First-principles data

K4I3F (Pm-3m) / PBE+D3(BJ) (remark: doubtful: the cell and its end members may not have kept one structure) / mixing energy relative to KI and KF in the Fm$\bar{3}$m structure 165.4 meV atom⁻¹